InGaZnO₄ in the amorphous state, Zn atom (bonded to 4 O; 3.32 Å from the defect) at an O vacancy (charge +2; the missing O was bonded to 2 In, 1 Ga and 1 Zn; nearest metals In at 2.3 Å, Zn at 2.4 Å, In at 2.5 Å, Ga at 2.8 Å and Zn at 3.3 Å) | r2SCAN (remark: such values missed their lab check; a learned potential made the glass; the sign means little, as η is near 1) | nuclear quadrupole coupling constant C_Q of ⁶⁷Zn: -21.9 MHz | quadrupole asymmetry parameter η: 0.92